First-principles data

Crystal	System	Functional	Maximum local spin moment [μB]
copper(II) chloride (CuCl2)	ultrathin sheet, uniaxial strain of +2.4% in the sheet plane, transverse to the shortest primitive vector	r²SCAN+D4	0.550